DFT-r2SCAN predicts that CrSi2N4 in P63/mmc has a density ρ of 3.92 g/cm^3, an energy relative to the most stable decomposition products of 143 meV/atom and a cohesive energy per atom of 5.53 eV/atom.

DFT-r2SCAN predicts that Bi2BaO2F4 in I4/mmm, #139 has a density ρ of 7.43 g/cm^3, an energy relative to the most stable decomposition products of 42 meV/atom and a cohesive energy per atom of 4.40 eV/atom.

DFT-r2SCAN predicts that ThGd2O2N2 in R-3m, #166 has a density ρ of 9.29 g/cm^3, an energy relative to the most stable decomposition products of 95 meV/atom and a cohesive energy per atom of 6.90 eV/atom.

Measurements on Rb2SiF6 (Fm-3m) find a density of 3.332 g/cm³ (293 K). DFT-r2SCAN gives Rb2SiF6 (rubidium fluorosilicate) in P-3m1, #164 a density ρ of 3.87 g/cm^3, an energy relative to the most stable decomposition products of 7 meV/atom and a cohesive energy per atom of 4.68 eV/atom.

In experiments on ZrNiSn (F-43m), the density is 7.81 g/cm³ (MgAgAs type, X-ray density, X-ray powder diffraction). DFT-PBE predicts that half-Heusler ZrNiSn in F-43m has a density ρ of 7.67 g/cm^3, an energy relative to the most stable decomposition products of -176 meV/atom and a cohesive energy per atom of 5.40 eV/atom.

Experiment gives PdAsSe (kalungaite, Pa-3) a density of 7.59 g/cm³ (calculated from X-ray cell, natural mineral). DFT-r2SCAN gives PdAsSe in P2_13, #198 a density ρ of 7.46 g/cm^3, an energy relative to the most stable decomposition products of -48 meV/atom, a cohesive energy per atom of 3.55 eV/atom and an electronic density of states at the Fermi level N(EF) of 0.52 per eV per atom.

r2SCAN+U predicts that MnCdOF2 in Cmcm, #63 has a density ρ of 5.96 g/cm^3 and an energy relative to the most stable decomposition products of 64 meV/atom.

r2SCAN+U+rVV10 gives Mo(OH)3·H2O in P1, #1 a density ρ of 3.42 g/cm^3 and an energy relative to the most stable decomposition products of 18 meV/atom.

DFT-r2SCAN predicts that Ti2Na2Sb2O in I4/mmm, #139 has a density ρ of 4.65 g/cm^3, an energy relative to the most stable decomposition products of -48 meV/atom, a cohesive energy per atom of 4.03 eV/atom and an electronic density of states at the Fermi level N(EF) of 0.05 per eV per atom.

DFT-r2SCAN gives ZrPaN2 in Pnma, #62 a density ρ of 10.52 g/cm^3, an energy relative to the most stable decomposition products of 64 meV/atom, a cohesive energy per atom of 7.21 eV/atom and an electronic density of states at the Fermi level N(EF) of 0.47 per eV per atom.

DFT-PBE gives Ba2CaAs2 in Ibam a density ρ of 4.27 g/cm^3 and a cohesive energy per atom of 3.45 eV/atom.

As measured, PbSbO2Cl (Cmcm) has a density of 7.02 g/cm³ (nadorite). r2SCAN+rVV10 gives PbSbO2Cl in Cmcm a density ρ of 7.10 g/cm^3, an energy relative to the most stable decomposition products of -70 meV/atom and a cohesive energy per atom of 4.09 eV/atom.

DFT-PBE predicts that GaAuHf in F-43m, #216 has a density ρ of 11.97 g/cm^3, an energy relative to the most stable decomposition products of 28 meV/atom and a cohesive energy per atom of 4.51 eV/atom.

DFT-r2SCAN gives SrSiTeO6 in P6_322, #182 a density ρ of 4.88 g/cm^3 and a cohesive energy per atom of 5.17 eV/atom.

DFT-PBE gives NaCo5O8 in F-43m a density ρ of 5.35 g/cm^3, an energy relative to the most stable decomposition products of 51 meV/atom, a cohesive energy per atom of 4.74 eV/atom and an electronic density of states at the Fermi level N(EF) of 0.80 per eV per atom.

r2SCAN+rVV10 gives VAg2LiO4 in C2/c, #15 a density ρ of 5.27 g/cm^3, an energy relative to the most stable decomposition products of 77 meV/atom and a cohesive energy per atom of 4.67 eV/atom.

r2SCAN+U+rVV10 predicts that Mn2NaKO4 in P2_1, #4 has a density ρ of 4.04 g/cm^3 and an energy relative to the most stable decomposition products of 46 meV/atom.

r2SCAN+U predicts that AcCe3Te2F8 in P-6m2, #187 has a density ρ of 6.84 g/cm^3 and an energy relative to the most stable decomposition products of -1 meV/atom.

DFT-PBE gives Al2Pt2Ce in P4/nmm, #129 a density ρ of 10.15 g/cm^3, an energy relative to the most stable decomposition products of -24 meV/atom, a cohesive energy per atom of 5.53 eV/atom and an electronic density of states at the Fermi level N(EF) of 1.11 per eV per atom.

DFT-r2SCAN gives CoFeVO5 in C2/c a density ρ of 4.27 g/cm^3, an energy relative to the most stable decomposition products of 30 meV/atom and a cohesive energy per atom of 5.45 eV/atom.

DFT-r2SCAN gives ScCuPr2O6 in P2_1/c, #14 a density ρ of 6.54 g/cm^3 and an energy relative to the most stable decomposition products of 48 meV/atom.

r2SCAN+rVV10 predicts that Eu2MgPBr3 in P-3m1 has a density ρ of 4.70 g/cm^3, an energy relative to the most stable decomposition products of 48 meV/atom and a cohesive energy per atom of 3.95 eV/atom.

DFT-r2SCAN gives LiSc2Mg2Ti2C in R-3m a density ρ of 2.75 g/cm^3, an energy relative to the most stable decomposition products of 90 meV/atom, a cohesive energy per atom of 3.97 eV/atom and an electronic density of states at the Fermi level N(EF) of 0.75 per eV per atom.

DFT-r2SCAN predicts that cubic antiperovskite potassium auride oxide has a density ρ of 3.85 g/cm^3 and a cohesive energy per atom of 2.59 eV/atom.